Calculated properties

TiNi2Pt2 in C2/m
functional: SevenNet-l3i5 (machine-learned potential)
transverse speed of sound in a polycrystal: 2.027 km/s
elastic Debye temperature: 284.5 K

rhombohedral AlGeS2 in R-3m, #166
functional: PBEsol
formation energy: -0.6 eV/atom

tetragonal ScSbSe in I4/mmm, #139
functional: r2SCAN-L
density of states within about 0.2 eV of the Fermi level: 0.063 states/eV per atom

triclinic ordered Mg0.5Cd0.5Se0.75S0.25 in P1, #1
functional: r2SCAN
remark: doubtful: two programs disagree under PBEsol
density: 4.434 g/cm³
lattice constant a: 4.016 Å
lattice constant c: 7.556 Å
mean distance from Se to its 4 nearest neighbours: 2.638 Å

rhombohedral NaLaTe2 in R-3m, #166
functional: PBEsol
calculated smallest direct gap: 2.091 eV

Cu5Ag3 in Amm2
functional: PBEsol
remark: without LO-TO splitting
highest zone-center phonon frequency: 229 cm-1

zincblende BeSe
functional: r2SCANh
calculated band gap: 3.7 eV
experiment: band gap = 4.2 eV

rhombohedral LiGeP in R3m, #160
functional: PBEsol
formation energy: -0.3 eV/atom